Computed values

[DD-RSH-CAM] wurtzite BeO (P63mc, no. 186), In_Be center (remark: a charge may not be stable; an unsure finite-size correction; the host's gap may be too wide; this method missed its lab check): (5-/3-) thermodynamic transition level above the valence band edge = 11.46 eV, (5-/3-) thermodynamic transition level below the conduction band edge = 0.21 eV
[DD-RSH-CAM] A-type La2O3, Ge_La center (remark: r2SCAN misplaces the host's 4f levels; the host's gap may be too wide; this method missed its lab check): (-/+) thermodynamic transition level above the valence band edge = 4.23 eV, (-/+) thermodynamic transition level below the conduction band edge = 2.05 eV
[DD-r²SCAN] 4H-SiC (P63mc), vacancy of Si, on the quasi-cubic site of Si, net spin 2 μB at charge -2 and 1 μB at charge -3: (3-/2-) thermodynamic transition level above the valence band edge = 2.87 eV, (3-/2-) thermodynamic transition level below the conduction band edge = 0.63 eV
[HSE06] 1T-HfS2 (P-3m1, no. 164), Mo_i center (remark: a lower state may be missing; a less sure level; less sure for a partly filled d or f shell; this method missed its lab check): (2+/3+) thermodynamic transition level above the valence band edge = 0.83 eV, (2+/3+) thermodynamic transition level below the conduction band edge = 1.01 eV
[HISS] Si, v_Si–Cl_i pair, total spin moment of 0 μB in the +1 charge state and 1 μB in the 0 charge state (remark: may be a broken-symmetry spin state; this method missed its lab check): (0/+) thermodynamic transition level above the valence band edge = 0.92 eV, (0/+) thermodynamic transition level below the conduction band edge = 0.50 eV
[DD-r²SCAN] GaAs, Ni_i center, N↑ − N↓ equivalent to 1 μB at q = +1 and 0 μB at q = 0, higher-lying local minimum at q = 0: (0/+) thermodynamic transition level above the valence band edge = 0.39 eV, (0/+) thermodynamic transition level below the conduction band edge = 0.95 eV
[HSE06] single H adatom on a freestanding 1T-HfSe2 monolayer (remark: depends on the cell's size; the same atoms are lower as another defect; one charge is never the lowest in HSE06 (negative U); such values missed their lab check): (-/0) thermodynamic transition level above the valence band edge = 1.07 eV, (-/0) thermodynamic transition level below the conduction band edge = 0.30 eV, (0/-1) charge transition level relative to the vacuum level = -5.07 eV
[HSE06] GaSb, Ta_i center (remark: an unsure finite-size correction; a lower state may be missing; spin-orbit coupling matters here, and is left out; less sure for a partly filled d or f shell; this method missed its lab check): (+/2+) thermodynamic transition level above the valence band edge = 0.49 eV, (+/2+) thermodynamic transition level below the conduction band edge = 0.39 eV, (0/+) thermodynamic transition level above the valence band edge = 0.77 eV, (0/+) thermodynamic transition level below the conduction band edge = 0.10 eV
[r²SCAN+rVV10] CO-on-Se defect in unsupported monolayer InSe (remark: the same atoms are lower as another defect; such values missed their lab check): (2-/-) thermodynamic transition level above the valence band edge = 2.52 eV, (2-/-) thermodynamic transition level below the conduction band edge = -0.45 eV, (-1/-2) charge transition level relative to the vacuum level = -3.75 eV
[HSE06] HfZrO4 (Pc, no. 7), C_O–F_O pair, ordered phase of the alloy, minimum-energy defect configuration at each q (remark: not checked against measurements): (2-/-) thermodynamic transition level above the valence band edge = 5.53 eV, pressure coefficient of the (-1/-2) transition level relative to the valence band maximum = 19 meV/GPa, rate of change with pressure of EC − ET for the (-1/-2) level = -8 meV/GPa
[r²SCAN+rVV10] single Al adatom on a freestanding 1T-ZrS2 monolayer (remark: such values missed their lab check): (+/2+) thermodynamic transition level above the valence band edge = 0.87 eV, (+/2+) thermodynamic transition level below the conduction band edge = 0.67 eV, (+2/+1) charge transition level relative to the vacuum level = -5.93 eV
[DD-RSH-CAM] ceria (CeO2) (Fm-3m), Zn on Ce's site (remark: r2SCAN misplaces the host's 4f levels): (0/+) thermodynamic transition level above the valence band edge = 1.92 eV, (0/+) thermodynamic transition level below the conduction band edge = 3.21 eV, (2-/0) thermodynamic transition level above the valence band edge = 2.17 eV, (2-/0) thermodynamic transition level below the conduction band edge = 2.97 eV